Computed values

Y₃ZrRh₄ (#123) by DFT (r2SCAN) => bulk elastic modulus 128 GPa